Compound; Symmetry; System; Method; Remark; Result
Ta₈Nb₂C₅; P-1; manganese on the tantalum site (Mn_Ta) (site 1 of 4), on 1 of 16 sublattice sites; r²SCAN+rVV10; doubtful: it includes the strain energy of another functional's geometry; energy of substitution 1.59 eV
MnFe(10-10); P-3m1; 6.3 Å slab; MACE-MPA-0 (machine-learned potential); -; E_surf 2.96 J/m2
Nb₂W₂Mo(110); Fmm2; 6.5 Å slab; r²SCAN+SOC; doubtful: it includes the strain energy of another functional's geometry; E_surf 3.27 J/m2
SrO₆Br₂; Cc; nitrogen on the oxygen site (N_O) (site 6 of 6), on 1 of 24 sublattice sites; r²SCAN+rVV10; -; "calculated max. energy gap near EF 2.051 eV; calculated electronic gap between occupied and empty levels 1.733 eV"
Ru₃PtAl₄; Pmmm; zinc on the aluminum site (Zn_Al) (next to 6 Al and 8 Ru), on 1 of 16 sublattice sites; r²SCAN; -; energy of substitution 1.79 eV
MgHf₂Pd₉; P4/mmm; neutral palladium-on-hafnium antisite defect (Pd_Hf), 24 atoms per supercell, pure elements as reference; HSE06; doubtful: it includes the strain energy of another functional's geometry; ΔEf 4.30 eV
Ru₅Ni₂(11-20); R-3m; 6.6 Å slab; HSE03; -; electron work function 4.44 eV
AuRhO₂(10-10); P6₃/mmc; 5.3 Å slab; r²SCAN+D3(BJ); -; ionization potential 5.11 eV